With PBEsol, we obtain for Cd2Hg4S3Se3 [Cm] a calculated HOMO-LUMO gap of 0.000 eV. With PBEsol, we obtain for neutral antisite Zn on the Pd sublattice (site 3 of 3) in Ba2Pd4Zn3Ga [P-4m2] (simulation box of 30 atoms) a density of states within about 0.4 eV of the Fermi energy of 0.457 states/eV per atom. With PBEsol, we obtain for neutral Xe in an interstitial position in YRhAu2 [I-4m2] (32-atom cell, chemical potentials of the pure elements) (remark: doubtful: a label or description may not fit the structure that was computed) a formation enthalpy of 7.65 eV. Calculations on Sc3SeS2 [Immm] with PBEsol yield a density of states within about 0.2 eV of the Fermi energy of 0.527 states/eV per atom, a VRH shear modulus G of 54.27 GPa, a VRH Young's modulus of 138.4 GPa, a Voigt-Reuss-Hill Poisson ratio ν_VRH of 0.275, a longitudinal wave velocity of the polycrystalline aggregate of 6.380 km s⁻¹ and a shear sound speed (polycrystalline) of 3.555 km s⁻¹. Calculations on an As-for-Te substitution (site 2 of 3) in Ba4SrTe5 [R-3m] (1 out of 20) with r²SCAN yield a net spin magnetic moment per cell of 1 Bohr magnetons and a maximum local spin moment of 0.649 Bohr magnetons. With r²SCAN+D3(BJ)-ATM, we obtain for an As-for-vanadium substitution in WV2O6 [P42/mnm] (1 out of 8) (remark: doubtful: it includes the strain energy of another functional's geometry) an energy of substitution of 4.70 eV. Calculations on the (11-20) Ba3Au surface [R-3m] (9.2 Å thick film) with HSE06 (remark: doubtful: it includes the strain energy of another functional's geometry) yield a γ_surf of 0.38 J m-2. Calculations on a sheet of SbSe2 [C2/m] (1-layer-thick film) with r²SCAN+D3(BJ) yield an ionization potential (IP) of 5.25 eV. Calculations on a neutral Ta vacancy (site 3 of 3) in Ta3MoAs3P [Cm] (24-atom cell) with PBEsol yield a density of states within about 0.4 eV of the Fermi energy of 0.357 states/eV per atom. With HSE06, we obtain for Ge3Sb2Se3Te3 [Cm] a density of states within about 0.4 eV of the Fermi energy of 0.172 states/eV per atom. Calculations on the (100) surface of Ta5W [Cmmm] (13.8 Å film) with HSE06 (remark: doubtful: it includes the strain energy of another functional's geometry) yield a γ_surf of 2.82 J m-2. Calculations on a (101) film of Ti3MoCo2 (film thickness ~9 Å, {310}-oriented with respect to the parent cubic axes) with LDA yield an E_vac − E_F of 3.75 eV. Calculations on a neutral Pb monovacancy in MgPb2SnSe4 [P-1] (simulation box of 32 atoms) with HSE06 yield an avg. 1NN radial relaxation around the defect (+ outward, − inward) of 0.076 angstrom and a maximum host-atom displacement of 0.325 angstrom. Calculations on a Ca-for-Cr substitution in A15 Cr3Rh (1 out of 24) with PBEsol (remark: doubtful) yield a density of states within about 0.4 eV of the Fermi energy of 1.387 states/eV per atom, a degree of spin polarisation around E_F of 0.83 %, a net spin magnetic moment per cell of 1.817 Bohr magnetons and a maximum local spin moment of 1.117 Bohr magnetons. Calculations on a (001) film of LaPdIn2 (ca. 11 Å thick, outermost indium exchanged for cadmium) with PBEsol yield a nearest-neighbor distance averaged over all atoms of 2.849 angstrom, a thickness d from the bottommost to the topmost atom of 10.30 angstrom and a nearest-neighbor distance between a substituted site and the rest of the film of 2.842 angstrom. Calculations on the (100) PdAu3In2 surface [C2/m] (17.8 Å thick film) with r²SCAN yield an E_vac − E_F of 4.42 eV. Calculations on La3Pt4Ge2 [C2/m] with PBEsol yield an E_form of -1.03 eV per atom. With PBEsol, we obtain for La2Cu3MnGe4 [C222] a density of states within about 0.4 eV of the Fermi energy of 0.439 states/eV per atom, a degree of spin polarisation around E_F of -12.19 % and a maximum local spin moment of 3.345 Bohr magnetons. Calculations on the (001) PtPS surface [P213] (5.8 Å thick film) with PET-OMat-S (machine-learned potential) yield a γ_surf of 0.08 J m-2. Calculations on a sheet of ReTe2 [P-1] (1-layer-thick film) with rVV10 yield a cleavage energy E_cl of 0.43 J m-2. Calculations on Hf substituting for Ta (next to 7 Al, 5 Cu, 1 Ta and 3 W) in Ta3WCu4Al4 [Cm] (1 in 9) with optPBE-vdW (remark: doubtful: it includes the strain energy of another functional's geometry) yield an energy of substitution of -0.27 eV. With WC, we obtain for Mg4Zn4S3O2SeTe2 [Pmm2] (remark: doubtful: it includes the strain energy of another functional's geometry) a ΔE_mix vs. Pmm2 Zn8S3O2SeTe2 and Pmm2 Mg8S3O2SeTe2 of 7.580 meV per atom. Calculations on neutral H in an interstitial position in CaNi8 [I4/mmm] (simulation box of 27 atoms) with r²SCAN yield a maximum host-atom displacement of 0.117 angstrom. Calculations on neutral antisite P on the N sublattice in In4NP3 [Pmm2] (simulation box of 32 atoms) with N12 yield a calculated HOMO-LUMO gap of 0.000 eV. Calculations on TaWCo4 [P63mc] with PBEsol (remark: without LO-TO splitting) yield a maximum zone-center phonon frequency (no LO-TO splitting) of 401 cm^-1. With BEEF-vdW, we obtain for a Si-for-C substitution in Ti4AuZnC2 [P-6m2] (1 out of 8) a density of states within about 0.4 eV of the Fermi energy of 0.754 states/eV per atom. With PBEsol, we obtain for the (110) Mo8Ru surface [I4/mmm] (13.2 Å thick film) an E_vac − E_F of 4.88 eV. Calculations on a neutral F vacancy in RbNaHgF6 [P312] (27-atom cell) with r²SCAN yield an avg. 1NN radial relaxation around the defect (+ outward, − inward) of 0.281 angstrom and a maximum host-atom displacement of 0.647 angstrom. Calculations on VCo3Si5 [I-4m2] with r²SCAN+rVV10 yield a density of states within about 0.4 eV of the Fermi energy of 0.341 states/eV per atom. Calculations on the (100) K2NaScF6 surface [I4/m] (11.9 Å thick film) with HSE06 yield an electron affinity (EA) of 1.35 eV. With N12, we obtain for Sn substituting for Ga (site 2 of 4) in Ga4Al4As5Sb3 [P3m1] (1 in 12) (remark: doubtful: it includes the strain energy of another functional's geometry) an energy of substitution of 0.96 eV. Calculations on Sn2HgSe3 [C2/c] with HSE06 (remark: doubtful: it includes the strain energy of another functional's geometry) yield an E_form of -0.29 eV per atom.